{"formula": "CsTe2O6", "sg": "Fd-3m", "case": "neutral Xe interstitial, 36-atom cell", "xc": "DFT (r2SCAN)", "remark": "doubtful: the cells may differ in a second way, such as a distortion that only some of them made, so their differences needn't come from the stated change", "density of states within about 0.4 eV of the Fermi energy [states/eV per atom]": 0.011}
{"formula": "hexagonal Nb₅Ge₃", "xc": "DFT-PBEsol", "density of states within about 0.4 eV of the Fermi energy [states/eV per atom]": 0.738}
{"formula": "TiNi₆Ga", "sg": "P4/mmm, tetragonal", "xc": "AM05", "density of states within about 0.4 eV of the Fermi energy [states/eV per atom]": 0.828}
{"formula": "RuRhNiAl₃", "sg": "P4mm, tetragonal", "case": "lead replacing aluminum (next to 6 Al, 4 Ni and 4 Ru), 8.33% Pb doping", "xc": "hybrid DFT (HSE06)", "density of states within about 0.4 eV of the Fermi energy [states/eV per atom]": 0.196}
{"formula": "Ta₄VGe₃", "sg": "C2/c, monoclinic", "xc": "DFT-PBEsol", "density of states within about 0.4 eV of the Fermi energy [states/eV per atom]": 0.557}
{"formula": "hafnium disilicide (HfSi₂)", "sg": "C2/c, monoclinic", "case": "indium replacing hafnium, on 1 of 10 sublattice sites", "xc": "HSEsol", "density of states within about 0.4 eV of the Fermi energy [states/eV per atom]": 0.234}
{"formula": "D019 MoCo₃", "xc": "TM", "density of states within about 0.4 eV of the Fermi energy [states/eV per atom]": 0.843, "spin polarization near EF [%]": 2.96, "maximum spin magnetic moment on a single atom [Bohr magnetons]": 0.486}
{"formula": "Cs₃OsO₄", "sg": "I4/mmm, tetragonal", "case": "neutral cesium vacancy (4-fold site), 32 atoms/cell", "xc": "WC", "density of states within about 0.4 eV of the Fermi energy [states/eV per atom]": 0.483, "spin polarization near EF [%]": 35.94, "net μ_spin per cell [Bohr magnetons]": 2.805, "maximum spin magnetic moment on a single atom [Bohr magnetons]": 0.520}
{"formula": "Ti₇Nb₃Ga₃Sb₃", "sg": "P6̄2m, hexagonal", "case": "neutral titanium vacancy (8-fold site), 32 atoms/cell", "xc": "DFT (r2SCAN)", "density of states within about 0.4 eV of the Fermi energy [states/eV per atom]": 0.825}
{"formula": "NaCu₄S₄", "sg": "P3̄m1, trigonal", "case": "chlorine replacing sulfur (next to 3 Cu and 1 S), 25% Cl doping", "xc": "DFT (r2SCAN)", "density of states within about 0.4 eV of the Fermi energy [states/eV per atom]": 0.734}
{"formula": "ScNi₄Au", "sg": "F4̄3m, cubic", "case": "neutral nickel-on-gold antisite defect, 24 atoms/cell", "xc": "hybrid DFT (HSE06)", "density of states within about 0.4 eV of the Fermi energy [states/eV per atom]": 0.356, "spin polarization near EF [%]": -47.01, "net μ_spin per cell [Bohr magnetons]": 7.223, "maximum spin magnetic moment on a single atom [Bohr magnetons]": 1.275}
{"formula": "NbV₇W₆", "sg": "Pm, monoclinic", "xc": "DFT-PBEsol", "density of states within about 0.4 eV of the Fermi energy [states/eV per atom]": 0.975, "mixing enthalpy with respect to R3̄m V₄W₃ and R3̄m Nb₄W₃ [meV/atom]": 13.04}
{"formula": "Nb₄NiInC₂", "sg": "P6̄m2, hexagonal", "case": "neutral oxygen interstitial defect, 32 atoms/cell", "xc": "DFT (r2SCAN)", "density of states within about 0.4 eV of the Fermi energy [states/eV per atom]": 0.484}
{"formula": "Sc₆Ga₂N", "sg": "Fm3̄m, cubic", "case": "cadmium replacing gallium, on 1 of 8 sublattice sites", "xc": "hybrid DFT (HSE06)", "density of states within about 0.4 eV of the Fermi energy [states/eV per atom]": 0.674}
{"formula": "TiVFeCo", "sg": "F-43m", "xc": "DFT-PBEsol", "density of states within about 0.4 eV of the Fermi energy [states/eV per atom]": 1.087, "spin polarization near EF [%]": 37.89, "maximum spin magnetic moment on a single atom [Bohr magnetons]": 1.040}
{"formula": "LaY₅Bi₆", "sg": "C2/m, monoclinic", "case": "germanium replacing bismuth (site 2 of 2), on 1 of 18 sublattice sites", "xc": "hybrid DFT (HSE06)", "density of states within about 0.4 eV of the Fermi energy [states/eV per atom]": 0.129}
{"formula": "Mo₄Ni₃", "sg": "P6/mmm, hexagonal", "xc": "DFT (r2SCAN)", "density of states within about 0.4 eV of the Fermi energy [states/eV per atom]": 1.102}
{"formula": "Zr₆IrSb₂", "sg": "P6̄2m, hexagonal", "xc": "HISS+SOC", "density of states within about 0.4 eV of the Fermi energy [states/eV per atom]": 0.511}
{"formula": "Ti5Co", "sg": "P63/mmc", "case": "neutral Ti vacancy (12-fold site), 36-atom cell", "xc": "hybrid DFT (HSE06)", "remark": "doubtful: the average over energy may be far from the value at the Fermi level itself, and can even change the other way", "density of states within about 0.4 eV of the Fermi energy [states/eV per atom]": 0.760}
{"formula": "MoRuCoSi3", "sg": "R3m", "xc": "r2SCAN+rVV10", "density of states within about 0.4 eV of the Fermi energy [states/eV per atom]": 0.333}
{"formula": "Ir2Rh3", "sg": "P-1", "case": "neutral Ir vacancy (next to 5 Ir and 7 Rh), 30-atom cell", "xc": "DFT-PBEsol", "remark": "doubtful: it relaxed to a cell whose proportions differ from the given one's by over 8%", "density of states within about 0.4 eV of the Fermi energy [states/eV per atom]": 1.166}
{"formula": "Zr₆Ru₅Pd", "sg": "Immm, orthorhombic", "xc": "hybrid DFT (HSE06)", "density of states within about 0.4 eV of the Fermi energy [states/eV per atom]": 0.449}
{"formula": "Pt₂B", "sg": "Fddd, orthorhombic", "case": "neutral native platinum interstitial, 24 atoms/cell", "xc": "hybrid DFT (HSE06)", "density of states within about 0.4 eV of the Fermi energy [states/eV per atom]": 0.279}
{"formula": "Ti₂FeRh₂CuAl₂", "sg": "P4̄m2, tetragonal", "case": "neutral iron-on-copper antisite defect, 32 atoms/cell", "xc": "r2SCAN+rVV10", "density of states within about 0.4 eV of the Fermi energy [states/eV per atom]": 0.356}
{"formula": "AgGa₇", "sg": "Fm3̄m, cubic", "xc": "SG4", "remark": "doubtful", "density of states within about 0.4 eV of the Fermi energy [states/eV per atom]": 0.390}
{"formula": "Ir₁₂Ni₃Ru", "sg": "Immm, orthorhombic", "xc": "DFT-PBEsol", "density of states within about 0.4 eV of the Fermi energy [states/eV per atom]": 1.135, "mixing enthalpy with respect to I4/mmm Ir₃Ni and I4/mmm Ir₃Ru [meV/atom]": 5.975}
{"formula": "Rh₂Ga₂Ge", "sg": "P3̄m1, trigonal", "xc": "HISS", "density of states within about 0.4 eV of the Fermi energy [states/eV per atom]": 0.358}
{"formula": "Ti₃Rh", "sg": "Cmcm, orthorhombic", "xc": "BEEF-vdW", "density of states within about 0.4 eV of the Fermi energy [states/eV per atom]": 1.065}
{"formula": "Sr₂TaTiNi₂As₄", "sg": "C222, orthorhombic", "xc": "DFT (r2SCAN)", "density of states within about 0.4 eV of the Fermi energy [states/eV per atom]": 0.576, "Voigt–Reuss–Hill shear modulus [GPa]": 28.61, "Hill-averaged Young's modulus [GPa]": 76.08, "mixing enthalpy with respect to I4̄m2 SrTaNiAs₂ and I4̄m2 SrTiNiAs₂ [meV/atom]": -4.232, "VRH Poisson's ratio": 0.329, "isotropic aggregate VP [km s⁻¹]": 4.114}
{"formula": "Y₃Pd₄Ga₄", "sg": "C2/m, monoclinic", "case": "cadmium replacing gallium, on 1 of 12 sublattice sites", "xc": "DFT-PBEsol", "density of states within about 0.4 eV of the Fermi energy [states/eV per atom]": 0.554}
{"formula": "palladium diselenide (PdSe₂)", "sg": "Pa3̄, cubic", "case": "bismuth replacing palladium, on 1 of 8 sublattice sites", "xc": "SCAN+rVV10", "density of states within about 0.4 eV of the Fermi energy [states/eV per atom]": 0.513}
{"formula": "BaAu₂GaAl", "sg": "I4̄m2, tetragonal", "xc": "hybrid DFT (HSE06)", "density of states within about 0.4 eV of the Fermi energy [states/eV per atom]": 0.429}